Simulation summary

Rb₂KAu₃Bi₂ in R3̄m, no. 166, neutral antisite Rb on the K sublattice, 32-atom cell, from the pure elements / GGA-PBEsol / formation energy E_f: -0.10 eV
MgCo₂B₂ in I4/mmm, no. 139 / SevenNet-l3i5 (machine-learned potential) / lowest zone-centre optic mode frequency (negative when imaginary): 145.6 cm-1
HfTiZr8In2 in C2/m / r2SCAN meta-GGA / average distance between Hf and its 12 nearest neighbours: 3.147 angstrom / average distance between Ti and its 12 nearest neighbours: 3.131 angstrom
ScAgZn₂ in Fm3̄m, no. 225, neutral Sc vacancy, 32-atom cell, from the pure elements / GGA-PBEsol / formation energy E_f: 1.39 eV
(001)-oriented monazite-type lead(II) selenate surface, 7.0 Å film / HSE06 hybrid DFT / nearest-neighbor distance averaged over all atoms: 1.778 angstrom / distance between the top and bottom atomic planes of the slab: 6.672 angstrom / closest atom–atom distance: 1.615 angstrom
Nb5Fe4Si4 in I4/m, neutral Si vacancy, 26-atom cell / HSE06 hybrid DFT / electronic DOS in a window of about ±0.4 eV centered on the Fermi energy: 0.362 states/eV per atom / spin polarization around the Fermi energy: -1.14 % / total spin magnetic moment of the cell: 21.25 Bohr magnetons / maximum atom-resolved spin moment: 3.062 Bohr magnetons
(110)-oriented Sc₅Ru₄Au surface in P4/mmm, no. 123, 4.5 Å film / GGA-PBEsol (remark: doubtful) / electronic DOS in a window of about ±0.2 eV centered on the Fermi energy: 0.695 states/eV per atom
BeO in P42/mnm, Pt substituting for Be, 12.5% Pt / EV93 / total spin magnetic moment of the cell: 2 Bohr magnetons / maximum atom-resolved spin moment: 1.189 Bohr magnetons
In₅P₄Sb in Imm2, no. 44 / HSE06 hybrid DFT / ΔH_f: -0.28 eV/atom
NaMnO4 in P21/c / r2SCAN meta-GGA / theoretical maximum bandgap in the neighbourhood of the Fermi energy: 2.152 eV / theoretical occupied-unoccupied gap: 2.152 eV
(112̄0)-oriented SrZn₂ surface in P6/mmm, no. 191, 11.1 Å film / HSE06 hybrid DFT / vacuum work function: 2.99 eV
(010)-oriented Pb₃S₂Se surface in C2/c, no. 15, 19.0 Å film / r²SCAN+rVV10 / ionisation energy: 4.54 eV
(112̄0)-oriented HgGeS surface in P3m1, no. 156, 5.3 Å film / r2SCAN meta-GGA / nearest-neighbor distance averaged over all atoms: 2.512 angstrom / distance between the top and bottom atomic planes of the slab: 3.614 angstrom / closest atom–atom distance: 2.218 angstrom
Rh₃Ag₄ in I4/mmm, no. 139 / r2SCAN meta-GGA / average volume per atom: 15.7 Å³/atom
CdHg2SeTe2 in Cmc21, (100) surface, 13.5 Å film / HSE06 hybrid DFT (remark: doubtful: it includes the strain energy of another functional's geometry) / surface formation energy: 0.10 J/m^2
Pt4S4SeTe3 in Cm, P substituting for S (site 1 of 3), 1 in 12 / vdW-DF3-opt1 (remark: doubtful: it includes the strain energy of another functional's geometry) / substitution energy: 0.24 eV
ferroelectric LiNbO3 in R3c, Ir substituting for Nb, 1 in 8 / r²SCAN+D3(BJ) / substitution energy: 8.44 eV
Sr2ZnNSb in P21/m, Cd substituting for Zn, 1 in 8 / GGA-PBEsol / substitution energy: 0.67 eV
ZrIr₅P in P4/mmm, no. 123, neutral antisite Ir on the Zr sublattice, 28-atom cell, from the pure elements / PET-MAD-S 1.6 (machine-learned potential) / formation energy E_f: 3.92 eV
AgZn₂GaS₄, slab cut parallel to the (100) plane, about 11 Å thick ({110} on the underlying tetragonal axes), with Te for the outermost S / SOGGA / ionisation energy: 5.24 eV
CoCu in R3m, Ni substituting for Co (site 1 of 4), 6.25% Ni / r2SCAN meta-GGA / electronic DOS in a window of about ±0.4 eV centered on the Fermi energy: 0.596 states/eV per atom / spin polarization around the Fermi energy: -51.59 % / total spin magnetic moment of the cell: 27.42 Bohr magnetons / maximum atom-resolved spin moment: 1.920 Bohr magnetons
(100)-oriented Hf₂Ni₂Sn surface in P4₂/mnm, no. 136, 14.0 Å film / GGA-PBEsol / electronic DOS in a window of about ±0.2 eV centered on the Fermi energy: 0.613 states/eV per atom
NaAgN2O4 in Fdd2, (010) surface, 8.3 Å film / GGA-PBEsol / ionisation energy: 6.20 eV
La5GaAl2 in I4/mcm, neutral Ga vacancy, 32-atom cell / GGA-PBEsol / electronic DOS in a window of about ±0.4 eV centered on the Fermi energy: 1.048 states/eV per atom